compound & symmetry & case & method & remark & result \\
\hline
Fe$_3$Nb$_3$SO$_{11}$ & P1 & dopants on mutually distant sites & B3PW91 & not the ground state & calculated largest spacing between adjacent energy levels near the Fermi level 1.800 eV; calculated energy separation between the highest filled and lowest empty states 1.800 eV; maximum local spin moment 4.195 μ_B \\
Ba$_2$AgAuSb$_2$ (barium silver gold antimonide) & P-6m2 & tin substituting for antimony (next to 3 Ag), sublattice concentration 1/8 & rVV10 & - & near-Fermi-level density of states (DOS, window half-width ≈ 0.4 eV) 0.264 states/eV per atom \\
Pd6NiAg & P4/mmm & neutral Pd-on-Ag antisite, 32-atom cell & hybrid DFT (HSE06) & - & near-Fermi-level density of states (DOS, window half-width ≈ 0.4 eV) 0.474 states/eV per atom; spin polarization near E$_F$ -54.00 %; net spin magnetic moment per cell 13.13 μ_B; maximum local spin moment 1.468 μ_B \\
NpB2C & R-3m & P substituting for B, 1 in 12 & SevenNet-l3i5 (machine-learned potential) & - & energy of substitution 0.09 eV \\
MgMoIr$_2$ intermetallic & P4/mmm & iron substituting for molybdenum, sublattice concentration 1/8 & DFT (r2SCAN) & - & energy of substitution 0.73 eV \\
CrTiZrN3 & I4mm & (110) surface, 4.3 Å film & hybrid DFT (HSE06) & - & net magnetic moment μ 0.57 μ_B/atom \\
PdZn$_3$ intermetallic & I4/mmm & neutral zinc antisite on the palladium site, 36-atom supercell, Zn-rich conditions & DFT-PBEsol & - & formation energy 0.03 eV \\
SrVZnF$_6$ (strontium vanadium zinc fluoride) & P312 & (11-20) face, 5.4 Å thick & r2SCAN+rVV10 & - & calculated bandgap energy 1.29 eV \\
TiW$_8$ intermetallic & I4/mmm & - & PET-OMAD-S (machine-learned potential) & without LO-TO splitting & ω$_{max}$(Γ) 273 1/cm \\
CoPt$_2$Ni$_2$ intermetallic & R3m & neutral cobalt vacancy, calculated in a cell of 35 atoms & PBEsol+DMFT & - & highest long-lived on-site d-electron moment in the paramagnetic (PM) phase 1.514 μ_B; maximum short-time (τ = 0) d-shell moment 1.865 μ_B \\
hcp Co & P63/mmc & Cr substituting for Co, 1 in 36 & DFT (r2SCAN) & doubtful: it includes the strain energy of another functional's geometry & energy of substitution 0.81 eV \\
RhZnSn intermetallic & F-43m & (110) face, 8.6 Å thick & DFT (r2SCAN) & - & near-Fermi-level density of states (DOS, window half-width ≈ 0.2 eV) 0.480 states/eV per atom \\
RbUCuS$_3$ (rubidium uranium copper sulfide) & Cmcm & selenium substituting for sulfur (5-fold site), sublattice concentration 1/18 & BEEF-vdW & - & near-Fermi-level density of states (DOS, window half-width ≈ 0.4 eV) 0.642 states/eV per atom; spin polarization near E$_F$ 99.63 %; net spin magnetic moment per cell 12 μ_B; maximum local spin moment 2.065 μ_B \\
AgTaSe2S & Cmc21 & - & DFT (LDA) & doubtful: it includes the strain energy of another functional's geometry & mixing energy relative to AgTaS$_3$ and AgTaSe$_3$ in the Cmcm structure 8.624 meV atom⁻¹ \\
Mg$_2$GdAg intermetallic & I4/mmm & - & DFT-PBEsol & - & a-axis lattice constant 4.932 Å; unit-cell edge length c 7.014 Å \\
L21 MnFe$_2$Al(110) slab & - & 4.0 Å thick & DFT-PBEsol & not the ground state & near-Fermi-level density of states (DOS, window half-width ≈ 0.2 eV) 1.362 states/eV per atom; spin polarization near E$_F$ 10.01 %; maximum local spin moment 1.569 μ_B \\